First-principles data

a-InGaZnO4 obtained at a quenching rate of 270 K ps⁻¹, O atom (neighbours Ga at 1.90 Å (which has 3 O), Zn at 1.98 Å (4 O), Zn at 2.02 Å (4 O), In at 2.15 Å (5 O); 2.28 Å from the defect) at an O vacancy (charge +1; the missing O was bonded to 1 In and 2 Ga; nearest metals Ga at 1.5 Å, Ga at 1.7 Å, In at 2.4 Å, In at 3.4 Å and In at 3.7 Å) | LAK on r²SCAN geometries (remark: a learned potential made the glass; this form is never the stable one in HSE06) | net s spin on the atom (in its PAW sphere) 0.006 electrons | net p spin on the atom (in its PAW sphere) 0.070 electrons